First-principles data

According to r2SCAN meta-GGA, Sc2PdPt3Zn3 (Cm) has a mass per unit volume of 11.57 g/cm3, a nearest-neighbor distance averaged over all atoms of 2.669 Å, a lattice constant a of 8.507 Å, a lattice constant b of 4.107 Å, a c-axis lattice parameter of 8.306 Å and a cell angle beta (conventional cell) of 104.7 °.
According to r2SCAN meta-GGA, TaTi4Pt3 (No. 65) has a mass per unit volume of 12.43 g/cm3, a nearest-neighbor distance averaged over all atoms of 2.751 Å, a lattice constant a of 7.820 Å, a lattice constant b of 8.218 Å, a c-axis lattice parameter of 3.980 Å and a mean nearest-neighbour (NN) distance of tantalum for a coordination number of 12 of 2.856 Å.